compound & space group & case & experimental value & functional & remark & electron effective mass [m_0] \\
\hline
CdI2-type silicon(IV) sulfide & - & - & - & DFT-LDA & - & 0.35 \\
Ag2 Li1 Se4 Ta1 & I$\bar{4}$ & uniaxial strain ε = -1.5% along [100] & - & HSE06 hybrid DFT & doubtful & 0.73 \\
digallium trisulfide (Ga$_{2}$S$_{3}$) & I4$_{1}$md & uniaxial strain ε = -2% along [001] & - & r2SCAN meta-GGA & doubtful & 0.32 \\
Al8 As4 Ga1 In1 P6 & Pm & +1.5% (001) biaxial strain, out-of-plane dimension fixed & - & r2SCAN meta-GGA & doubtful & 0.34 \\
germanium(II) bromide (GeBr$_{2}$) & P6$_{3}$mc & - & - & DFT-LDA & - & 0.33 \\
calcium squarate (CaC$_{4}$O$_{4}$) & I4$_{1}$/amd & - & - & TM & - & 2.16 \\
C$_{4}$H$_{8}$N$_{2}$S$_{2}$ & C2/c & - & - & r²SCAN+rVV10 & - & 1.00 \\
changchengite (IrBiS) & - & uniaxial strain ε = -2.4% along [001] & - & HSE06 hybrid DFT & - & 1.11 \\
Hg1 In1 La1 Te3 & Cmcm & - & - & BEEF-vdW & - & 0.33 \\
Al4 As1 Ga1 P4 & R3m & - & - & HSE06 hybrid DFT & - & 0.32 \\
C1 O1 Te1 & R3m & uniaxial strain ε = +1% along [11$\bar{2}$0] & - & optB88-vdW & doubtful & 1.02 \\
CsZn2I5 & C2 & - & - & TASK & - & 0.93 \\
SrPbW2Se8 & I-4 & - & - & DFT (PBEsol) & doubtful: two programs disagree under PBEsol & 1.37 \\
Hg2 Mg1 S1 Se2 & Cmc2$_{1}$ & - & - & mBEEF & - & 0.11 \\
F8 Tl1 V1 & Amm2 & uniaxial strain ε = +1% along [001] & - & r2SCAN meta-GGA & - & 0.55 \\
krypton (Kr) & Im$\bar{3}$m & - & Kr (solid, Fm-3m): electron mass 0.5 m_e (from Wannier series of methyl iodide impurity, impurity absorption spectra) & GLLB-SC & - & 0.57 \\
Ba1 F1 Ge1 Sc1 & P4/nmm & - & - & r2SCAN meta-GGA & - & 2.39 \\
Na2SeO4 & Cmcm & -1.5% uniaxial strain along [010] & - & DFT (PBEsol) & - & 0.55 \\
Cd3 Mg2 S3 Te2 & R3m & - & - & DFT-LDA & doubtful: the gap is so narrow that the bands may be inverted & 0.11 \\
Se3 Sn2 Sr1 & Immm & - & - & r2SCAN meta-GGA & - & 0.17 \\
C40H42 & P-1 & - & - & mBEEF & - & 3.58 \\
BaAg2TiSSe3 & Cm & - & - & r²SCAN-L & - & 0.76 \\
La1 Mg2 O6 Ta1 & R$\bar{3}$ & - & - & DFT (PBEsol) & doubtful & 1.11 \\
cubic sodium metaniobate & - & P = 2 GPa & - & HSE06 hybrid DFT & doubtful & 0.40 \\